Simulation summary

We ran CCSD(T)//PBE0-D3(BJ) on the gas-phase reaction InBr3(NHMe2) → InBr3 + HNMe2 and found that its bond dissociation enthalpy at 298 K is 142.8 kJ/mol.

When the gas-phase reaction Zr(NCO)(NMe2)3 → Zr(NMe2)3 + NCO is calculated with PBE0-D3(BJ) (remark: not checked against measurements), the bond dissociation enthalpy at 298 K is 518.5 kJ/mol and the reaction entropy at 298 K and 1 bar is 164 J/(mol K).

When the gas-phase reaction GaCl2(NHiPr) → GaCl2 + NHiPr is calculated with CCSD(T)//PBE0-D3(BJ) (remark: not checked against measurements), the bond dissociation enthalpy at 298 K is 351.3 kJ/mol.

When the gas-phase reaction RuBr4 → RuBr3 + Br is calculated with ωB97M-V//PBE0-D3(BJ) (remark: not checked against measurements; unsure, as CCSD(T) disagrees), the bond dissociation enthalpy at 298 K is 180.1 kJ/mol, the Gibbs energy of reaction at 298 K and 1 bar is 132 kJ/mol, the Gibbs energy of reaction at 500 K and 1 bar is 98 kJ/mol and the Gibbs energy of reaction at 700 K and 1 bar is 64 kJ/mol.

When the gas-phase reaction W(CO)5(CNMe) → W(CO)5 + CNMe (CNMe: methyl isocyanide) is calculated with ωB97M-V//PBE0-D3(BJ) (remark: this method missed its lab check), the bond dissociation enthalpy at 298 K is 202.0 kJ/mol, the Gibbs energy of reaction at 298 K and 1 bar is 156 kJ/mol, the Gibbs energy of reaction at 500 K and 1 bar is 121 kJ/mol and the Gibbs energy of reaction at 700 K and 1 bar is 87 kJ/mol.

When the gas-phase reaction BMe2(CH2tBu) → BMe2 + CH2tBu is calculated with r2SCAN-D4//PBE0-D3(BJ) (remark: not checked against measurements), the bond dissociation enthalpy at 298 K is 379.2 kJ/mol.

When the gas-phase reaction GeHI3 → GeI3 + H is calculated with r2SCAN-D4//PBE0-D3(BJ), the bond dissociation enthalpy at 298 K is 274.1 kJ/mol.

We ran ωB97M-V//PBE0-D3(BJ) on the gas-phase reaction Rh(hfac)(C2H4)2 → Rh(hfac)(C2H4) + C2H4 (hfac: hexafluoroacetylacetonato) (remark: not checked against measurements) and found that its bond dissociation enthalpy at 298 K is 167.5 kJ/mol, its Gibbs energy of reaction at 298 K and 1 bar is 114 kJ/mol, its Gibbs energy of reaction at 500 K and 1 bar is 77 kJ/mol and its Gibbs energy of reaction at 700 K and 1 bar is 41 kJ/mol.